Sn₂Zn₂Au₂Sc₃ (Cm) | r²SCAN | N(E) within ~0.2 eV of EF 0.503 states/eV per atom | GH 42.88 GPa | VRH-averaged elastic modulus E 111.3 GPa | ν_VRH 0.298 | speed of sound (longitudinal, polycrystalline) 4.212 km s⁻¹ | transverse elastic wave velocity in the polycrystal 2.258 km s⁻¹